Computed values

HSE06-D3(BJ)//r²SCAN+rVV10 gives the reaction [C4H11O3Si]* + Ru(tmm)(CO)3 → [C4H11O3Si]Ru(tmm)(CO)2* + CO (Ru(tmm)(CO)3 = tricarbonyl(trimethylenemethane)ruthenium) at a full inhibitor layer of butyltrihydroxysilane (bound by Si(nBu)(OH)3 + NH2* → SiC4H11O3* + NH3; 3.4 per nm²) on amorphous Si3N4 with 4.3 NH2 and 4.3 NH per nm² (1.16 nm² cell) (remark: not checked against measurements; its edge-sharing tetrahedra may be unusually reactive; one patch of a glass that a learned potential made; the slab has a lower form) an ETS relative to the separated reactants of 1.73 eV, an activation barrier relative to the adsorbed state of 2.26 eV, an adsorbed-product state energy with respect to the isolated reactants of 1.34 eV and an overall reaction energy, separated reactants to separated products of 1.41 eV.
ωB97M-V//r²SCAN+rVV10 gives the reaction [C2F3O2]* + Ru(tmm)(CO)3 → [C2F3O2]Ru(tmm)(CO)2* + CO (Ru(tmm)(CO)3 = tricarbonyl(trimethylenemethane)ruthenium) at a full inhibitor layer of CF3COOH (bound by CF3COOH + OH* → C2O2F3* + H2O; 3.4 per nm²) on amorphous SiO2 with 4.1 OH per nm² (1.45 nm² cell) (remark: not checked against measurements; an unconfirmed saddle; one patch of a glass that a learned potential made; the slab has a lower form) an ETS relative to the separated reactants of 1.17 eV and an activation barrier relative to the adsorbed state of 1.79 eV.
r²SCAN+rVV10 predicts that the reaction Hf(MeCp)2Me(OMe) → C14H19HfO* + H* (by C-H scission; Hf(MeCp)2Me(OMe) = methoxo(methyl)bis(methylcyclopentadienyl)hafnium) at a full inhibitor layer of butanal (bound by butanal → C4H7O* + ½ H2; 3.8 per nm²) on clean (0001) facet of Ru (1.57 nm² supercell) (remark: not checked against measurements; the inhibitors move aside, over an unknown barrier) has an ETS relative to the separated reactants of 0.80 eV, an activation barrier relative to the adsorbed state of 1.65 eV and a transition-state destabilization by the inhibitor (positive if raised), inhibited minus uninhibited surface at their respective best sites of 3.13 eV.
HSE06-D3(BJ)//r²SCAN+rVV10 predicts that the reaction Mo(CO)6 → Mo(CO)5* + CO at a full inhibitor layer of pivalic acid (bound by tBuCOOH + OH* → C5H9O2* + H2O; 3.6 per nm²), less one molecule per cell, on amorphous Al2O3 surface with an OH density of 7.2 nm⁻² (1.11 nm² supercell) (remark: not checked against measurements; one patch of a glass that a learned potential made; the slab has a lower form) has an ETS relative to the separated reactants of 1.56 eV, an activation barrier relative to the adsorbed state of 2.15 eV, an adsorbed-product state energy with respect to the isolated reactants of 1.52 eV and an overall reaction energy, separated reactants to separated products of 1.23 eV.
r²SCAN+rVV10 predicts that the reaction HfCpCl3 → C5H4Cl3Hf* + H* (by C-H scission; HfCpCl3 = trichloro(cyclopentadienyl)hafnium) at a full inhibitor layer of aniline (bound by aniline → C6H6N* + ½ H2; 2.0 per nm²) on clean (110) facet of W (1.48 nm² supercell) (remark: not checked against measurements) has an ETS relative to the separated reactants of -0.72 eV, an activation barrier relative to the adsorbed state of 0.37 eV, a transition-state destabilization by the inhibitor (positive if raised), inhibited minus uninhibited surface at their respective best sites of 2.18 eV and an adsorbed-product state energy with respect to the isolated reactants of -1.09 eV.
rev-vdW-DF2//r²SCAN+rVV10 gives the reaction O-H* + Hf(NEtMe)4 → O-Hf(NEtMe)3* + HNEtMe (Hf(NEtMe)4 = tetrakis(ethylmethylamido)hafnium) at a full inhibitor layer of butanethiol (bound by BuSH + OH* → C4H9S* + H2O; 3.3 per nm²) on amorphous HfO2 with 6.7 OH per nm² (1.19 nm² cell) (remark: not checked against measurements; from a constrained structure, not a true saddle; one patch of a glass that a learned potential made) an ETS relative to the separated reactants of 0.81 eV, an activation barrier relative to the adsorbed state of 1.58 eV and a transition-state destabilization by the inhibitor (positive if raised), inhibited minus uninhibited surface at their respective best sites of 2.57 eV.